Computed values

With hybrid DFT (HSE06), we obtain for orthorhombic WO3 in Pbcm, no. 57 (element: Li) an average binding energy per Li atom in the voids of 2.11 eV, an average open-circuit voltage (OCV) for Li insertion of 2.11 V, a ΔV/V0 on Li insertion of -1.7 % and a theoretical energy gap Eg of the lithium-filled host of 0.00 eV. Calculations on monoclinic V2Si4O13 in C2, no. 5 (element: Li) with r²SCAN+U yield an average binding energy per Li atom in the voids of 3.08 eV, an average open-circuit voltage (OCV) for Li insertion of 3.08 V, a ΔV/V0 on Li insertion of -8.4 %, a lithium uptake in atoms per formula unit of 2 and an energy of the Li-filled structure relative to competing phases of 77 meV per atom. Calculations on NiCr2Si2O8 in P21/c (element: Li) with r²SCAN+U yield an average binding energy per Li atom in the voids of 1.92 eV, an average open-circuit voltage (OCV) for Li insertion of 1.92 V, a ΔV/V0 on Li insertion of 5.8 %, a lithium uptake in atoms per formula unit of 1 and an energy of the Li-filled structure relative to competing phases of 102 meV per atom. Calculations on Na2TiMoO6 in C2 (element: Li) with DFT (r2SCAN) yield an average binding energy per Li atom in the voids of 2.20 eV, an average open-circuit voltage (OCV) for Li insertion of 2.20 V, a ΔV/V0 on Li insertion of 0.0 % and an energy of the Li-filled structure relative to competing phases of 83 meV per atom. With DFT (r2SCAN), we obtain for monoclinic RuBiS in P21/c, no. 14 (element: Li) an average binding energy per Li atom in the voids of 0.53 eV, an average open-circuit voltage (OCV) for Li insertion of 0.53 V, a ΔV/V0 on Li insertion of 22.0 %, a lithium uptake in atoms per formula unit of 1 and an energy of the Li-filled structure relative to competing phases of 299 meV per atom.